When the removal of one surface atom as NF3(g) on initially bare (100) surface of TiN after replacing 8.4 N per nm² with 3 F each (0.71 nm² cell) is calculated with r²SCAN+rVV10 (remark: not checked against measurements; a rebuilt layer, which a real surface needn't reach; an upper bound), the removal energy of the most easily removed site found, with surface species providing any ligands is 17.34 eV.

We ran ωB97X-D3(BJ) on gaseous YOCl (name: chlorooxoyttrium) and found that its distance between Y and O is 1.797 Å, its distance between Y and Cl is 2.500 Å and its angle subtended at Y by Cl and O is 121 °.